DFT results

Task: estimate the r2SCAN result for Al5In2GaSb4As4 (No. 1).
Answer: conduction-band effective mass 0.25 mₑ

Task: estimate the r2SCAN+rVV10 result for a two-dimensional crystal of W2MoS4Te2 (No. 8) (1L) (remark: doubtful).
Answer: conduction-band effective mass 0.61 mₑ

Task: estimate the r2SCAN result for Y2Ge3N4O3 (No. 113).
Answer: conduction-band effective mass 0.52 mₑ

Task: estimate the HSE06 result for CuAg3Bi2O6 (Pc).
Answer: conduction-band effective mass 1.69 mₑ

Q: What does MVS give for Ga4B2N4AsP (Cm)?
A: The conduction-band effective mass is 0.33 mₑ.

Q: What does AM05 give for Ga5P4As (I-4m2) (remark: doubtful)?
A: The conduction-band effective mass is 0.16 mₑ.

Task: estimate the PBEsol result for AgZn2AlSe4 (No. 121).
Answer: conduction-band effective mass 0.10 mₑ

Q: What does M06-SX give for BeAg2Cl4 (No. 121) (remark: doubtful: it relaxed to a cell whose proportions differ from the given one's by over 8%)?
A: The conduction-band effective mass is 0.39 mₑ.

Task: estimate the PBEsol result for SrH2PbO2Br2 (No. 8).
Answer: conduction-band effective mass 0.53 mₑ

Q: What does r2SCAN give for MgCdZn4O6 (C2/m)?
A: The conduction-band effective mass is 0.22 mₑ.

Q: What does HSE06 give for CaBi2F8 (I4/mmm)?
A: The conduction-band effective mass is 0.53 mₑ.

Task: estimate the r2SCAN+D4 result for In3Al2P5 (No. 8).
Answer: conduction-band effective mass 0.35 mₑ

Q: What does PBEsol give for AgCd2GaSe4 (I-42m)?
A: The conduction-band effective mass is 0.04 mₑ.

Q: What does PBEsol+D3(BJ) give for Cd4ZnS5 (No. 82)?
A: The conduction-band effective mass is 0.13 mₑ.

Q: What does HSE06 give for Al6N4AsP (No. 8)?
A: The conduction-band effective mass is 0.36 mₑ.

Q: What does rVV10 give for a two-dimensional crystal of C3NH5Br (No. 2) (1L) (remark: doubtful)?
A: The conduction-band effective mass is 2.21 mₑ.

Q: What does r2SCAN give for wolframite-type MgMoO4 (P2/c)?
A: The conduction-band effective mass is 1.81 mₑ.

Q: What does HSEsol give for BaSrCdAs2 (No. 36)?
A: The conduction-band effective mass is 0.13 mₑ.

Task: estimate the rVV10 result for Sn2HfSiO6 (No. 146).
Answer: conduction-band effective mass 0.97 mₑ

Q: What does HISS+SOC give for Ba3Lu2O6 (No. 139)?
A: The conduction-band effective mass is 1.09 mₑ.

Task: estimate the HSE06 result for BaPdO3 (No. 186).
Answer: conduction-band effective mass 1.44 mₑ

Q: What does PBEsol give for Al5P2Sb3 (No. 119)?
A: The conduction-band effective mass is 0.19 mₑ.

Q: What does PBEsol give for PbRuO3 (No. 11) (remark: doubtful)?
A: The conduction-band effective mass is 1.17 mₑ.

Task: estimate the PBEsol result for CsAuS2 (No. 127).
Answer: conduction-band effective mass 0.58 mₑ

Q: What does r2SCAN give for La2BiSbO8 (No. 82)?
A: The conduction-band effective mass is 0.65 mₑ.

Task: estimate the PBEsol result for ScInCrF6 (No. 5) (remark: doubtful).
Answer: conduction-band effective mass 4.30 mₑ

Q: What does BEEF-vdW give for TlO3Br (No. 160)?
A: The conduction-band effective mass is 0.73 mₑ.

Q: What does r2SCAN give for SnC7 (No. 215)?
A: The conduction-band effective mass is 0.46 mₑ.

Q: What does r2SCAN-L give for Cd2TaNbO7 (No. 8)?
A: The conduction-band effective mass is 0.73 mₑ.

Task: estimate the r2SCAN result for Cs3Na3As2 (No. 166).
Answer: conduction-band effective mass 0.18 mₑ

Task: estimate the r2SCAN result for Sr2GaSiN (No. 11) (remark: doubtful: the gap is so narrow that the bands may be inverted).
Answer: conduction-band effective mass 0.56 mₑ

Task: estimate the WC result for Ba2MgS2I2 (No. 139).
Answer: conduction-band effective mass 0.45 mₑ